First-principles data

r²SCAN gives Cr dissolved in cubic hafnium monocarbide in Fm-3m (rich limits set by the pure elements or spontaneous vacancies, ignoring other compounds) (remark: not checked against measurements) an equilibrium activation energy for diffusion by the interstitial mechanism, relative to its most stable site (Hf-rich limit) of 5.99 eV and an equilibrium activation energy for diffusion by the interstitial mechanism, relative to its most stable site (C-rich limit) of 7.43 eV.

optB86b-vdW on r2SCAN geometries predicts that dissolved Li in NbC in Fm-3m (rich limits set by the pure elements or spontaneous vacancies, ignoring other compounds) (remark: not checked against measurements; this route is in doubt) has an equilibrium activation energy for diffusion by the interstitial mechanism, relative to its most stable site (Nb-rich limit) of 4.53 eV and an equilibrium activation energy for diffusion by the interstitial mechanism, relative to its most stable site (C-rich limit) of 4.65 eV.

r²SCAN predicts that Na dissolved in cubic tungsten mononitride in Pm-3m (rich limits set by the pure elements or spontaneous vacancies, ignoring other compounds) (remark: not checked against measurements) has an equilibrium activation energy for diffusion by the interstitial mechanism, relative to its most stable site (W-rich limit) of 6.84 eV and an equilibrium activation energy for diffusion by the interstitial mechanism, relative to its most stable site (N-rich limit) of 6.84 eV.

optB86b-vdW on r2SCAN geometries predicts that W dissolved in orthorhombic dinickel silicide in Pnma (rich limits set by the pure elements or spontaneous vacancies, ignoring other compounds) (remark: not checked against measurements; this route is in doubt) has an equilibrium activation energy for diffusion by the interstitial mechanism, relative to its most stable site (Ni-rich limit) of 4.79 eV and an equilibrium activation energy for diffusion by the interstitial mechanism, relative to its most stable site (Si-rich limit) of 5.31 eV.

r²SCAN gives Ir dissolved in hexagonal tantalum disilicide in P6222 (rich limits set by the pure elements or spontaneous vacancies, ignoring other compounds) (remark: not checked against measurements) an equilibrium activation energy for diffusion by the interstitial mechanism, relative to its most stable site (Ta-rich limit) of 4.40 eV and an equilibrium activation energy for diffusion by the interstitial mechanism, relative to its most stable site (Si-rich limit) of 4.64 eV.

PBEsol on r2SCAN geometries predicts that Be dissolved in cubic zirconium mononitride in Fm-3m (rich limits set by the pure elements or spontaneous vacancies, ignoring other compounds) (remark: not checked against measurements) has an equilibrium activation energy for diffusion by the interstitial mechanism, relative to its most stable site (Zr-rich limit) of 4.14 eV and an equilibrium activation energy for diffusion by the interstitial mechanism, relative to its most stable site (N-rich limit) of 5.98 eV.

r²SCAN predicts that Nb dissolved in cubic trimolybdenum silicide in Pm-3n (rich limits set by the pure elements or spontaneous vacancies, ignoring other compounds) (remark: not checked against measurements) has an equilibrium activation energy for diffusion by the interstitial mechanism, relative to its most stable site (Mo-rich limit) of 9.46 eV and an equilibrium activation energy for diffusion by the interstitial mechanism, relative to its most stable site (Si-rich limit) of 9.90 eV.

RPBE on r2SCAN geometries predicts that Ge dissolved in orthorhombic titanium disilicide in Cmcm (rich limits set by the pure elements or spontaneous vacancies, ignoring other compounds) (remark: not checked against measurements) has an equilibrium activation energy for diffusion by the interstitial mechanism, relative to its most stable site (Ti-rich limit) of 6.14 eV and an equilibrium activation energy for diffusion by the interstitial mechanism, relative to its most stable site (Si-rich limit) of 5.45 eV.

RPBE on r2SCAN geometries predicts that dissolved Zn in MoP in P-6m2 (rich limits set by the pure elements or spontaneous vacancies, ignoring other compounds) (remark: not checked against measurements) has an equilibrium activation energy for diffusion by the interstitial mechanism, relative to its most stable site (Mo-rich limit) of 5.22 eV and an equilibrium activation energy for diffusion by the interstitial mechanism, relative to its most stable site (P-rich limit) of 4.57 eV.

PBEsol on r2SCAN geometries gives Mg dissolved in hexagonal titanium diboride in P6/mmm (rich limits set by the pure elements or spontaneous vacancies, ignoring other compounds) (remark: not checked against measurements; may not be converged with the cell's size; this route is in doubt) an equilibrium activation energy for diffusion by the interstitial mechanism, relative to its most stable site (Ti-rich limit) of 9.03 eV and an equilibrium activation energy for diffusion by the interstitial mechanism, relative to its most stable site (B-rich limit) of 12.42 eV.

optB86b-vdW on r2SCAN geometries gives Os dissolved in orthorhombic dimolybdenum carbide in Pbcn (rich limits set by the pure elements or spontaneous vacancies, ignoring other compounds) (remark: not checked against measurements) an equilibrium activation energy for diffusion by the interstitial mechanism, relative to its most stable site (Mo-rich limit) of 5.41 eV and an equilibrium activation energy for diffusion by the interstitial mechanism, relative to its most stable site (C-rich limit) of 5.69 eV.

optB86b-vdW on r2SCAN geometries gives dissolved Ge in ZrC in Fm-3m (rich limits set by the pure elements or spontaneous vacancies, ignoring other compounds) (remark: not checked against measurements) an equilibrium activation energy for diffusion by the interstitial mechanism, relative to its most stable site (Zr-rich limit) of 7.15 eV and an equilibrium activation energy for diffusion by the interstitial mechanism, relative to its most stable site (C-rich limit) of 5.97 eV.

RPBE on r2SCAN geometries gives In dissolved in cubic hafnium mononitride in Fm-3m (rich limits set by the pure elements or spontaneous vacancies, ignoring other compounds) (remark: not checked against measurements) an equilibrium activation energy for diffusion by the interstitial mechanism, relative to its most stable site (Hf-rich limit) of 10.86 eV and an equilibrium activation energy for diffusion by the interstitial mechanism, relative to its most stable site (N-rich limit) of 11.62 eV.

optB86b-vdW on r2SCAN geometries predicts that Be dissolved in hexagonal palladium silicide in P-62m (rich limits set by the pure elements or spontaneous vacancies, ignoring other compounds) (remark: not checked against measurements) has an equilibrium activation energy for diffusion by the interstitial mechanism, relative to its most stable site (Pd-rich limit) of 2.87 eV and an equilibrium activation energy for diffusion by the interstitial mechanism, relative to its most stable site (Si-rich limit) of 1.67 eV.

RPBE on r2SCAN geometries predicts that Ag dissolved in hexagonal niobium disilicide in P6222 (rich limits set by the pure elements or spontaneous vacancies, ignoring other compounds) (remark: not checked against measurements) has an equilibrium activation energy for diffusion by the interstitial mechanism, relative to its most stable site (Nb-rich limit) of 4.15 eV and an equilibrium activation energy for diffusion by the interstitial mechanism, relative to its most stable site (Si-rich limit) of 3.38 eV.

RPBE on r2SCAN geometries gives V dissolved in cubic tantalum monocarbide in Fm-3m (rich limits set by the pure elements or spontaneous vacancies, ignoring other compounds) (remark: not checked against measurements) an equilibrium activation energy for diffusion by the interstitial mechanism, relative to its most stable site (Ta-rich limit) of 8.91 eV and an equilibrium activation energy for diffusion by the interstitial mechanism, relative to its most stable site (C-rich limit) of 9.32 eV.